r²SCAN+rVV10 with HSE06 band edges run on Pm-3m LuPd(110)/I4/mmm Ca4Sb2O(001) (remark: this method failed a lab check: a barrier's change between two metals on one substrate) finished: n-SBH = 0.0155 eV, p-SBH = 1.35 eV
r²SCAN+rVV10 with HSE06 band edges run on ML ZrS3 contacted by Pd(100) (remark: the sheet didn't stay whole; this method failed a lab check: a barrier's change between two contacts, against spectra) finished: n-SBH = 0.521 eV, p-SBH = 1.50 eV
r²SCAN+rVV10 with HSE06 band edges run on Fm-3m Al(110)/F-43m GaN(110) (remark: this method failed a lab check: a barrier's change between two metals on one substrate) finished: n-SBH = 0.701 eV, p-SBH = 2.30 eV; vs experiment: Al on GaN: Schottky barrier for electrons = 0.8 eV (n-type, chemically cleaned, air-exposed, SXPS), Schottky barrier for holes = 2.5 eV (chemically cleaned, air-exposed surface, SXPS)
r²SCAN+rVV10 with HSE06 band edges run on P-31m Ta2N(10-10)/Pna2_1 LiB3O5(100) (remark: this method failed a lab check: a barrier's change between two metals on one substrate) finished: n-SBH = 2.87 eV, p-SBH = 5.55 eV